With DFT-r2SCAN, we obtain for Sc₂NpO₆ (P4₂/mnm) a shear modulus of 73.1 GPa, a Young's modulus E of 192 GPa, a Poisson's ratio (μ) of 0.31, a calculated density of 6.12 g/cm³, a B of 161 GPa and an elastic anisotropy (universal index) of 1.7.
With DFT-r2SCAN, we obtain for K₃LuSi₃O₉ (Pmn2₁) an avg. Bader vol. (K) of 20.4 Å3, an avg. Bader vol. (Lu) of 11.8 Å3, an avg. Bader vol. (Si) of 2.8 Å3 and an avg. Bader vol. (O) of 17.7 Å3.